Calculated properties

| Crystal | Case | Theory | Remark | Result |
|---|---|---|---|---|
| the aqueous equilibrium [Ge(OH)5]⁻ + C2H4O3 ⇌ [Ge(C2H2O3)(OH)3]⁻ + 2 H2O | ligand, in any protonation state: glycolate | LC-ωPBE-D3(BJ)/SMD//B3LYP-D4 with no outer waters | not checked against measurements, and ωB97M-V/SMD's mean absolute error on binding constants is 9.3 log units | logarithmic equilibrium constant log K at 25 °C 12.3 |
| conversion of [Hf(OH)6]²⁻ and C2H6O2 to [Hf(C2H5O2)(OH)5]²⁻ and H2O in the aqueous phase | ligand, in any protonation state: ethylene glycol | ωB97M-V/SMD//B3LYP-D4 with 12 explicit outer waters plus a DLPNO-CCSD(T) correction found without them | not checked against measurements, and ωB97M-V/SMD's mean absolute error on binding constants is 2.5 log units; a structure keeps a stray imaginary mode | logarithmic equilibrium constant log K at 25 °C 1.2 |
| the aqueous equilibrium [MoO4]²⁻ + C6H6O ⇌ [MoO3(C6H5O)(OH)]²⁻ | ligand, in any protonation state: phenolate | ωB97M-V/SMD//B3LYP-D4 with no outer waters | not checked against measurements, and ωB97M-V/SMD's mean absolute error on binding constants is 9.3 log units | logarithmic equilibrium constant log K at 25 °C -7.9; ΔrG° at 25 °C 45.0 kJ mol⁻¹ |
| aqueous speciation reaction [ReO3(OH)(H2O)] + C2H5NO2 = [ReO3(C2H4NO2)(H2O)] + H2O | ligand, in any protonation state: glycinate | ωB97M-V/SMD//B3LYP-D4 with 12 explicit outer waters | not checked against measurements, and ωB97M-V/SMD's mean absolute error on binding constants is 2.5 log units; a species may have a lower form | logarithmic equilibrium constant log K at 25 °C 2.9; ΔrG° at 25 °C -16.5 kJ mol⁻¹ |
| aqueous 1:1 reaction between [WO3(C6H4O2)(H2O)]²⁻ and neutral C6H6O2 yielding [WO2(C6H4O2)2]²⁻ with loss of 2 H2O | ligand, in any protonation state: catecholate | r2SCAN-D4/SMD//B3LYP-D4 with 12 explicit outer waters | not checked against measurements, and ωB97M-V/SMD's mean absolute error on binding constants is 2.5 log units | logarithmic equilibrium constant log K at 25 °C 4.6 |
| formation of [WO2(C6H4NO2)(OH)2]⁻ from [WO3(OH)]⁻ and C6H5NO2 in water | ligand, in any protonation state: picolinate | ωB97M-V/SMD//B3LYP-D4 with 12 explicit outer waters | not checked against measurements, and ωB97M-V/SMD's mean absolute error on binding constants is 2.5 log units | logarithmic equilibrium constant log K at 25 °C 4.1; ΔrG° at 25 °C -23.6 kJ mol⁻¹ |
| aqueous-phase reaction [Zr(C2H3O2)(OH)(H2O)5]²⁺ + C2H4O2 → [Zr(C2H3O2)2(H2O)4]²⁺ + 2 H2O | ligand, in any protonation state: acetate | r2SCAN-D4/SMD//B3LYP-D4 with 12 explicit outer waters | not checked against measurements, and ωB97M-V/SMD's mean absolute error on binding constants is 2.5 log units | logarithmic equilibrium constant log K at 25 °C 2.0 |
| aqueous speciation reaction [Pt(OH)4(H2O)2] + C6H5N3 = [Pt(C6H5N3)(OH)4(H2O)] + H2O | ligand, in any protonation state: benzotriazole | r2SCAN-D4/SMD//B3LYP-D4 with no outer waters | not checked against measurements, and ωB97M-V/SMD's mean absolute error on binding constants is 9.3 log units | logarithmic equilibrium constant log K at 25 °C 7.2 |
| aqueous speciation reaction [Hf(OH)4(H2O)2] + C8H6O4 = [Hf(C8H4O4)(OH)2(H2O)3] + H2O | ligand, in any protonation state: phthalate | PBE0-D3(BJ)/SMD//B3LYP-D4 with no outer waters | not checked against measurements, and ωB97M-V/SMD's mean absolute error on binding constants is 9.3 log units | logarithmic equilibrium constant log K at 25 °C 7.0 |
| formation of [MoO2(C4H4O5)(OH)(H2O)]⁻ from [MoO3(OH)]⁻ and C4H6O5 in water | ligand, in any protonation state: L-malate | ωB97M-V/C-PCM//B3LYP-D4 with no outer waters | not checked against measurements, and ωB97M-V/SMD's mean absolute error on binding constants is 9.3 log units | logarithmic equilibrium constant log K at 25 °C 5.0 |
| aqueous speciation reaction [CrO2(OH)2] + C2H5NO2 = [CrO3(C2H5NO2)] + H2O | ligand, in any protonation state: glycinate | ωB97M-V/SMD//B3LYP-D4 with 12 explicit outer waters | not checked against measurements, and ωB97M-V/SMD's mean absolute error on binding constants is 2.5 log units; a species often fell apart among outer waters | logarithmic equilibrium constant log K at 25 °C 5.1; ΔrG° at 25 °C -29.3 kJ mol⁻¹ |
| aqueous 1:1 reaction between [Hf(C6H4O2)(OH)4]²⁻ and neutral C6H6O2 yielding [Hf(C6H4O2)2(OH)2]²⁻ with loss of 2 H2O | ligand, in any protonation state: catecholate | ωB97M-V/SMD//B3LYP-D4 with 12 explicit outer waters | not checked against measurements, and ωB97M-V/SMD's mean absolute error on binding constants is 2.5 log units | logarithmic equilibrium constant log K at 25 °C 7.1; ΔrG° at 25 °C -40.7 kJ mol⁻¹ |
| formation of [WO2(C9H6NO)(OH)2]⁻ from [WO3(OH)]⁻ and C9H7NO in water | ligand, in any protonation state: 8-hydroxyquinolinate | ωB97M-V/C-PCM//B3LYP-D4 with no outer waters | not checked against measurements, and ωB97M-V/SMD's mean absolute error on binding constants is 9.3 log units | logarithmic equilibrium constant log K at 25 °C 6.0 |
| aqueous speciation reaction [NbO(H3SiO4)(OH)2(H2O)2] + H4SiO4 = [NbO(H3SiO4)2(OH)(H2O)2] + H2O | ligand, in any protonation state: silicate | r2SCAN-D4/SMD//B3LYP-D4 with no outer waters | not checked against measurements, and ωB97M-V/SMD's mean absolute error on binding constants is 9.3 log units | logarithmic equilibrium constant log K at 25 °C 1.7 |
| binding of neutral C6H13NO4 to [TaO(OH)3(H2O)2] in water yielding [Ta(C6H10NO4)(OH)2(H2O)] and 3 H2O | ligand, in any protonation state: bicinate | ωB97M-V/C-PCM//B3LYP-D4 with no outer waters | not checked against measurements, and ωB97M-V/SMD's mean absolute error on binding constants is 9.3 log units | logarithmic equilibrium constant log K at 25 °C 16.1 |
| the aqueous equilibrium [WO2(C2O4)(OH)2]²⁻ + C2H2O4 ⇌ [WO2(C2HO4)(C2O4)(OH)]²⁻ + H2O | ligand, in any protonation state: oxalate | DLPNO-CCSD(T)/CBS//B3LYP-D4 plus ωB97M-V/SMD solvation with no outer waters | not checked against measurements, and ωB97M-V/SMD's mean absolute error on binding constants is 9.3 log units | logarithmic equilibrium constant log K at 25 °C 6.7 |
| [TeF3(OH)](aq) + HF ⇌ [TeF4(H2O)](aq) | - | DLPNO-CCSD(T)/CBS//B3LYP-D4 plus ωB97M-V/SMD solvation with no outer waters | not checked against measurements, and ωB97M-V/SMD's mean absolute error on binding constants is 9.3 log units | logarithmic equilibrium constant log K at 25 °C -0.9 |
| conversion of [SiO2(OH)2]²⁻ and C9H7NO to [SiO2(C9H6NO)(OH)]²⁻ and H2O in the aqueous phase | ligand, in any protonation state: 8-hydroxyquinolinate | r2SCAN-D4/SMD//B3LYP-D4 with 12 explicit outer waters | not checked against measurements, and ωB97M-V/SMD's mean absolute error on binding constants is 2.5 log units | logarithmic equilibrium constant log K at 25 °C 1.1 |
| the aqueous equilibrium [Pt(OH)4(H2O)2] + C3H4O4 ⇌ [Pt(C3H2O4)(OH)2(H2O)2] + 2 H2O | ligand, in any protonation state: malonate | ωB97M-V/SMD//B3LYP-D4 with 12 explicit outer waters plus a DLPNO-CCSD(T) correction found without them | not checked against measurements, and ωB97M-V/SMD's mean absolute error on binding constants is 2.5 log units | logarithmic equilibrium constant log K at 25 °C 10.1 |
| VO(C2H5NO2)(OH)2(H2O)2+ + C2H5NO2 = VO2(C2H5NO2)2(H2O)+ + 2 H2O (in water) | ligand, in any protonation state: glycinate | DLPNO-CCSD(T)/CBS//B3LYP-D4 plus ωB97M-V/SMD solvation with no outer waters | not checked against measurements, and ωB97M-V/SMD's mean absolute error on binding constants is 9.3 log units | logarithmic equilibrium constant log K at 25 °C 9.9 |
| conversion of [Hf(C2O4)(OH)4]²⁻ and C2H2O4 to [Hf(C2O4)2(OH)2(H2O)]²⁻ and H2O in the aqueous phase | ligand, in any protonation state: oxalate | LC-ωPBE-D3(BJ)/SMD//B3LYP-D4 with no outer waters | not checked against measurements, and ωB97M-V/SMD's mean absolute error on binding constants is 9.3 log units | logarithmic equilibrium constant log K at 25 °C 18.6 |
| aqueous speciation reaction [Hf(OH)4(H2O)2] + C4H7NO4 = [Hf(C4H6NO4)(OH)3(H2O)2] + H2O | ligand, in any protonation state: L-aspartate | ωB97M-V/C-PCM//B3LYP-D4 with no outer waters | not checked against measurements, and ωB97M-V/SMD's mean absolute error on binding constants is 9.3 log units | logarithmic equilibrium constant log K at 25 °C 9.2 |
| binding of neutral C2H8N2 to [Pt(OH)4(H2O)2] in water yielding [Pt(C2H8N2)(OH)4] and 2 H2O | ligand, in any protonation state: ethylenediamine | LC-ωPBE-D3(BJ)/SMD//B3LYP-D4 with no outer waters | not checked against measurements, and ωB97M-V/SMD's mean absolute error on binding constants is 9.3 log units | logarithmic equilibrium constant log K at 25 °C 32.2 |